Computed values

K2MnSe2 (Ibam) by HSE → theoretical band gap 3.2 eV
corundum-type Mg4Nb2O9 by r²SCAN → volumetric mass density 4.39 g cm⁻³, energy relative to competing phases -16 meV atom⁻¹, E_coh 6.02 eV per atom